Computed values

Sodium replacing strontium (Na_Sr) in tetragonal Al4Sr (space group I4/mmm, No. 139) (1 in 5) was studied in GGA-PBE (remark: doubtful: it includes the strain energy of another functional's geometry), where its substitution energy equals 1.5 eV.